DFT results

crystal, symmetry, theory, me* [m_0]
Rb2WBr4Cl2, No. 12, r²SCAN+U+rVV10, 4.70
Tl2Hf(BO3)2, No. 166, r²SCAN+rVV10, 1.10
KZn2(BO3)Br2, No. 155, r²SCAN, 0.45
NaLi2IrCl8, No. 2, r²SCAN+rVV10, 13.00